DFT results

silanol-terminated SiO2(101) in the α-cristobalite structure, αOH = 4.9 OH/nm² (single silanols only), reaction O-SnCl* + Sb(SiMe3)3 → O-Sn(Sb(SiMe3)2)* + SiMe3Cl (ligand swap with a co-reactant; following O-H* + SnCl2 → O-SnCl* + HCl; the grafted Sn is bonded to one O and one OH of the surface), surface supercell of 1.63 nm² | transition-state theory on ωB97M-V//r2SCAN+rVV10 (remark: not checked against measurements) | log10 of the rate constant of crossing the barrier in s⁻¹ (from the adsorbed state, 100 °C) -5.8 | log10 of the rate constant of crossing the barrier in s⁻¹ (from the adsorbed state, 200 °C) -1.9 | log10 of the rate constant of crossing the barrier in s⁻¹ (from the adsorbed state, 300 °C) 0.6 | log10 of the rate constant of crossing the barrier in s⁻¹ (from the adsorbed state, 400 °C) 2.3